DFT results

formula	system	method	remark	result
complexation reaction [Al(C₆H₄O₂)(H₂O)₄]⁺ + C₆H₄O₂²⁻ → [Al(C₆H₄O₂)₂(H₂O)₂]⁻ + 2 H₂O in water	ligand, in any protonation state: catecholate	PBE0-D3(BJ)/SMD//B3LYP-D4 with 12 explicit outer waters	the same calculation in ωB97M-V/SMD missed its lab check; the method's mean absolute error on like measurements is 2.2 log units	log10 K_assoc at T = 25 °C 15.2
an extra N atom in amorphous Ti37Al27C36	in one cell, at the most stable site, with nearby atoms Al 1.93, Ti 2.08, Ti 2.10, Ti 2.17, Ti 2.24, Ti 2.25 Å away, without zero-point energy	RPBE on rescaled r2SCAN geometries	not checked against measurements; a learned potential made the glass	energy change per atom on dissolving from N₂ gas into the most stable site -1.80 eV